Calculations on tetrakis(dimethylamido)hafnium adsorbed on a full inhibitor layer of acetylacetone (enol) (bound by Hacac + OH* → C5H7O2* + H2O; 3.0 per nm²) on monoclinic ZrO2(-111), hydroxylated (4.5 bridging OH per nm²) (1.33 nm² cell) with transition-state theory on ωB97M-V//r2SCAN+rVV10 (remark: not checked against measurements; with estimated vibrations) yield a common logarithm of k_des in s⁻¹ for the molecularly adsorbed species leaving intact at 150 °C of 12.2.

With r2SCAN+rVV10 on rescaled rev-vdW-DF2 geometries, we obtain for substitutional Si at the Zr site 4.3 Å below the surface of Si-terminated ZrSi2(021) (axes c < a < b) (remark: the same calculation in rev-vdW-DF2 missed its lab check on pure metals) a substitutional energy of Si at the Zr site (μ_Si and μ_Zr from the pure solids) of 5.12 eV.

With r2SCAN on HSE06 geometries, we obtain for vanadium (V, which isn't a vacancy) on Ga's site in InGaZnO4 (space group P2/m) (Ga and Zn ordered in rows, charge +1, spin 1/2, about Cs symmetry, nucleus: Zn with 4 O at 1.96 to 2.02 Å, 3.25 Å from the atom with the most spin, mean of 2 alike) a ⁶⁷Zn electric quadrupole coupling e²qQ/h of -7.54 MHz and a spin-up minus spin-down electron count in the atom's Voronoi cell of 0.003 electrons.

With hybrid DFT (HSE06), we obtain for an N atom (bonded to 1 H at 1.01 Å and 3 Ga at 1.96 to 1.97 Å; bonded to the added H; 3.7 Å into the GaN from the interface at the Ga face (0001) of GaN) at interstitial H (charge +1; 4.7 Å into the GaN from the interface at the Ga face (0001) of GaN) in a stack of SiO2/GaN (polar faces) (remark: one small model of the interface) a ground-state N partial charge from intrinsic atomic orbitals of -0.80 e.

Calculations on LuPt2Si (space group Pnma) (r2SCAN structure, axes c < b < a) with HSE06 + Boltzmann transport with a constant mean free path (remark: the same calculation in r2SCAN missed its lab check) yield a Hall carrier concentration nH at 295 K (from the magnitude of the mean RH) of 1.43 ×10²² cm⁻³ and a Hall mobility per nanometre of carrier mean free path (T = 295 K) of 1.88 cm²/(V s).

Calculations on interstitial N in wurtzite AlN (space group P63mc) (charge +1, spin 1, about Cs symmetry, nucleus: Al with 4 N at 1.84 to 1.89 Å, 1.89 Å from the atom with the most spin, mean of 2 alike) with r2SCAN on HSE06 geometries yield a ²⁷Al nuclear quadrupole coupling constant (NQCC) of 12.5 MHz and a spin-up minus spin-down electron count in the atom's Voronoi cell of 0.026 electrons.

With HSE06 on r2SCAN geometries, we obtain for an O atom (bonded to 3 In and 1 Ga; 3.31 Å from the defect) at interstitial H (charge +1; as a hydroxyl; nearest metals Zn at 2.4 Å, Ga at 2.5 Å, In at 2.6 Å, In at 2.9 Å and Ga at 3.0 Å) in amorphous indium gallium zinc oxide with an atomic ratio of In:Ga:Zn = 3:2:1 (remark: such values missed their lab check; a learned potential made the glass) a C_Q (e²qQ/h) of ¹⁷O of -2.05 MHz.

With LAK + Landauer transport, we obtain for the fcc Al(111) / about 10 Å of melt-quenched TaN / fcc Al(111) junction (the lowest in energy of 3 small samples, listed from the bottom up, close-packed rows parallel, the two leads twinned) (remark: the same calculation in r2SCAN missed its lab check on sharp joins of pure metals; a learned potential made the glass; the film is partly ordered) a specific resistance of 4.18 fΩ m², a mean electron reflection probability of 85.2 % and a Landauer conductance per unit area of 0.2037 ×10¹⁵ S/m².

With r2SCAN+rVV10, we obtain for the reaction O-H* + Mo(cht)(CO)3 → O-Mo(CO)3(cht·H)* (Mo(cht)(CO)3 = tricarbonyl(cycloheptatriene)molybdenum) at a full inhibitor layer of butylphosphonic acid (bound by BuPO3H2 + OH* → PC4H10O3* + H2O; 3.4 per nm²) on amorphous SiO2 with 4.1 OH/nm² (1.45 nm² cell) (remark: an unconfirmed saddle; one patch of a glass that a learned potential made; the slab has a lower form) a q_Bader of the reacting O atom at the transition state of -1.51 e, a q_Bader of the reacting H atom at the transition state of 0.43 e, a q_Bader of the reacting Mo atom at the transition state of 1.49 e and a q_Bader of the reacting C atom at the transition state of -0.33 e.

Calculations on the gas-phase dissociation ZnMe(NEt2)⁺ → ZnMe⁺ + NEt2 with ωB97M-V//ωB97X-D3(BJ) (remark: not checked against measurements) yield an energy of dissociation at 0 K of 3.13 eV.

Calculations on the V_{Zn}–Ga_{Zn} complex in ZnO (charge 0, spin 1/2, about C1 symmetry, nucleus: O with 3 Zn at 2.00 to 2.01 Å, with the most spin) with hybrid DFT (HSE06) yield a local p-channel spin population (PAW-sphere projection) of 0.681 electrons.

Calculations on manganese-doped HfO2 in the polar Pca2_1 phase, Mn on 3.12% of cation sites with compensating V_O on 1.56% of O sites (stress-free, one quasi-random Hf31MnO63 cell, uniform polarization reversal through the tetragonal structure) with r2SCAN+rVV10 yield an average anion displacement relative to the cations of 0.543 Å and an average effective charge carried by an anion during switching of -1.95 e.